Calculated properties

We ran r²SCAN on the Σ67 (337)[1-10] symmetric tilt grain boundary in fluorite NiSi2 (remark: a lower structure may exist; may depend on the cell's size) and found that its minimum Ni–Ni separation is 2.51 Å, its nearest-neighbor Ni-Si distance (shortest) is 2.23 Å and its minimum Si–Si separation is 2.33 Å.